Simulation summary

Mg2FeRuGe2 in Ibam, #72 | DFT (r2SCAN) | Drude plasma energy ħΩ_p: 1.88 eV | √⟨v_F²⟩: 3.12 ×10⁵ m/s | product of resistivity and mean free path: 47.2 ×10⁻¹⁶ Ω m² | ωp,min: 1.56 eV | maximum plasma frequency: 2.29 eV | ρλ product along the best axis: 35.0 ×10⁻¹⁶ Ω m²
HfZrMnRu in P4mm, #99 | DFT (r2SCAN) | Drude plasma energy ħΩ_p: 4.65 eV | √⟨v_F²⟩: 4.44 ×10⁵ m/s | product of resistivity and mean free path: 10.9 ×10⁻¹⁶ Ω m² | ωp,min: 4.59 eV | maximum plasma frequency: 4.78 eV | ρλ product along the best axis: 10.3 ×10⁻¹⁶ Ω m²
Pt15Zn4Sb in P4/mmm | DFT (r2SCAN) | Drude plasma energy ħΩ_p: 3.84 eV | √⟨v_F²⟩: 3.31 ×10⁵ m/s | product of resistivity and mean free path: 12.3 ×10⁻¹⁶ Ω m² | ωp,min: 2.55 eV | maximum plasma frequency: 4.35 eV | ρλ product along the best axis: 9.80 ×10⁻¹⁶ Ω m²
TaFeRuPt in Pmmm, #47 | DFT (r2SCAN) | Drude plasma energy ħΩ_p: 4.70 eV | √⟨v_F²⟩: 5.28 ×10⁵ m/s | product of resistivity and mean free path: 13.0 ×10⁻¹⁶ Ω m² | ωp,min: 4.49 eV | maximum plasma frequency: 4.82 eV | ρλ product along the best axis: 12.7 ×10⁻¹⁶ Ω m²
Zr3Ni2Si3 in Cmcm, #63 | DFT (r2SCAN) | Drude plasma energy ħΩ_p: 3.13 eV | √⟨v_F²⟩: 3.68 ×10⁵ m/s | product of resistivity and mean free path: 19.2 ×10⁻¹⁶ Ω m² | ωp,min: 2.46 eV | maximum plasma frequency: 3.44 eV | ρλ product along the best axis: 15.7 ×10⁻¹⁶ Ω m²
CaPd6Sn4 in P-6m2, #187 | DFT (r2SCAN) | Drude plasma energy ħΩ_p: 3.67 eV | √⟨v_F²⟩: 5.70 ×10⁵ m/s | product of resistivity and mean free path: 22.4 ×10⁻¹⁶ Ω m² | ωp,min: 3.38 eV | maximum plasma frequency: 4.18 eV | ρλ product along the best axis: 17.3 ×10⁻¹⁶ Ω m²
PrAuSb2 in P4/nmm, #129 | r2SCAN+rVV10 | Drude plasma energy ħΩ_p: 4.74 eV | √⟨v_F²⟩: 8.75 ×10⁵ m/s | product of resistivity and mean free path: 22.1 ×10⁻¹⁶ Ω m² | ωp,min: 2.11 eV | maximum plasma frequency: 5.61 eV | ρλ product along the best axis: 16.5 ×10⁻¹⁶ Ω m²
hafnium tritelluride (HfTe3) in Cmcm, #63 | r2SCAN+rVV10 | Drude plasma energy ħΩ_p: 3.56 eV | √⟨v_F²⟩: 7.52 ×10⁵ m/s | product of resistivity and mean free path: 32.9 ×10⁻¹⁶ Ω m² | ωp,min: 0.82 eV | maximum plasma frequency: 5.61 eV | ρλ product along the best axis: 15.4 ×10⁻¹⁶ Ω m²
BaAg2In2 in I4/mmm, #139 | DFT (r2SCAN) | Drude plasma energy ħΩ_p: 4.23 eV | √⟨v_F²⟩: 6.60 ×10⁵ m/s | product of resistivity and mean free path: 20.8 ×10⁻¹⁶ Ω m² | ωp,min: 4.06 eV | maximum plasma frequency: 4.55 eV | ρλ product along the best axis: 20.8 ×10⁻¹⁶ Ω m²
Mg4NiCu3 in P4/mmm, #123 | DFT (r2SCAN) | Drude plasma energy ħΩ_p: 7.00 eV | √⟨v_F²⟩: 9.10 ×10⁵ m/s | product of resistivity and mean free path: 9.45 ×10⁻¹⁶ Ω m² | ωp,min: 6.81 eV | maximum plasma frequency: 7.09 eV | ρλ product along the best axis: 9.14 ×10⁻¹⁶ Ω m²
CaNb2Rh3 in P4/mmm | DFT (r2SCAN) | Drude plasma energy ħΩ_p: 3.37 eV | √⟨v_F²⟩: 2.69 ×10⁵ m/s | product of resistivity and mean free path: 13.3 ×10⁻¹⁶ Ω m² | ωp,min: 1.75 eV | maximum plasma frequency: 3.94 eV | ρλ product along the best axis: 10.1 ×10⁻¹⁶ Ω m²
Pd7SnSb2Te2 in I4/mmm, #139 | DFT (r2SCAN) | Drude plasma energy ħΩ_p: 4.43 eV | √⟨v_F²⟩: 6.39 ×10⁵ m/s | product of resistivity and mean free path: 18.9 ×10⁻¹⁶ Ω m² | ωp,min: 1.65 eV | maximum plasma frequency: 5.30 eV | ρλ product along the best axis: 13.7 ×10⁻¹⁶ Ω m²
MgCoIrSn in F-43m, #216 | DFT (r2SCAN) | Drude plasma energy ħΩ_p: 3.47 eV | √⟨v_F²⟩: 5.59 ×10⁵ m/s | product of resistivity and mean free path: 24.2 ×10⁻¹⁶ Ω m²
Y2Pt3ZnGa4 in P-4m2, #115 | DFT (r2SCAN) | Drude plasma energy ħΩ_p: 5.05 eV | √⟨v_F²⟩: 5.87 ×10⁵ m/s | product of resistivity and mean free path: 12.1 ×10⁻¹⁶ Ω m² | ωp,min: 2.92 eV | maximum plasma frequency: 5.83 eV | ρλ product along the best axis: 9.20 ×10⁻¹⁶ Ω m²
Sr3CaPd8 in R3m, #160 | DFT (r2SCAN) | Drude plasma energy ħΩ_p: 2.88 eV | √⟨v_F²⟩: 4.21 ×10⁵ m/s | product of resistivity and mean free path: 29.2 ×10⁻¹⁶ Ω m² | ωp,min: 2.85 eV | maximum plasma frequency: 2.90 eV | ρλ product along the best axis: 28.6 ×10⁻¹⁶ Ω m²
Sc2RhCuIn4 in Amm2, #38 | DFT (r2SCAN) | Drude plasma energy ħΩ_p: 3.52 eV | √⟨v_F²⟩: 4.86 ×10⁵ m/s | product of resistivity and mean free path: 20.5 ×10⁻¹⁶ Ω m² | ωp,min: 2.57 eV | maximum plasma frequency: 4.36 eV | ρλ product along the best axis: 13.7 ×10⁻¹⁶ Ω m²
RhSn4S8 in R-3m | DFT (r2SCAN) | Drude plasma energy ħΩ_p: 2.54 eV | √⟨v_F²⟩: 4.86 ×10⁵ m/s | product of resistivity and mean free path: 40.1 ×10⁻¹⁶ Ω m² | ωp,min: 2.46 eV | maximum plasma frequency: 2.58 eV | ρλ product along the best axis: 39.0 ×10⁻¹⁶ Ω m²
Sr2Ca6Pd in Fm-3m, #225 | DFT (r2SCAN) | Drude plasma energy ħΩ_p: 3.08 eV | √⟨v_F²⟩: 5.24 ×10⁵ m/s | product of resistivity and mean free path: 28.4 ×10⁻¹⁶ Ω m² | transport spin polarization: 13 %
Ce6CO5 in C2/m, #12 | DFT (r2SCAN) | Drude plasma energy ħΩ_p: 3.05 eV | √⟨v_F²⟩: 2.45 ×10⁵ m/s | product of resistivity and mean free path: 15.8 ×10⁻¹⁶ Ω m² | ωp,min: 2.72 eV | maximum plasma frequency: 3.23 eV | ρλ product along the best axis: 13.7 ×10⁻¹⁶ Ω m²
Rb3Li2GaF9 in P-3m1 | DFT (r2SCAN) | Drude plasma energy ħΩ_p: 0.76 eV | √⟨v_F²⟩: 1.09 ×10⁵ m/s | product of resistivity and mean free path: 108 ×10⁻¹⁶ Ω m² | ωp,min: 0.03 eV | maximum plasma frequency: 0.93 eV | ρλ product along the best axis: 72.4 ×10⁻¹⁶ Ω m²
Ti2SiN in P63/mmc, #194 | DFT (r2SCAN) | Drude plasma energy ħΩ_p: 4.93 eV | √⟨v_F²⟩: 6.01 ×10⁵ m/s | product of resistivity and mean free path: 13.0 ×10⁻¹⁶ Ω m² | ωp,min: 2.71 eV | maximum plasma frequency: 5.72 eV | ρλ product along the best axis: 9.75 ×10⁻¹⁶ Ω m²
Sc4InGaC2 in P-6m2, #187 | DFT (r2SCAN) | Drude plasma energy ħΩ_p: 4.07 eV | √⟨v_F²⟩: 5.67 ×10⁵ m/s | product of resistivity and mean free path: 23.0 ×10⁻¹⁶ Ω m² | ωp,min: 0.38 eV | maximum plasma frequency: 4.98 eV | ρλ product along the best axis: 15.4 ×10⁻¹⁶ Ω m²
Mn5Co4Ru in P4/mmm, #123 | DFT (r2SCAN) | Drude plasma energy ħΩ_p: 3.76 eV | √⟨v_F²⟩: 3.11 ×10⁵ m/s | product of resistivity and mean free path: 12.6 ×10⁻¹⁶ Ω m² | ωp,min: 3.33 eV | maximum plasma frequency: 3.95 eV | ρλ product along the best axis: 11.2 ×10⁻¹⁶ Ω m²
Mn3Fe in Pmmm, #47 | DFT (r2SCAN) | Drude plasma energy ħΩ_p: 4.26 eV | √⟨v_F²⟩: 3.76 ×10⁵ m/s | product of resistivity and mean free path: 10.9 ×10⁻¹⁶ Ω m² | ωp,min: 2.75 eV | maximum plasma frequency: 5.02 eV | ρλ product along the best axis: 7.53 ×10⁻¹⁶ Ω m²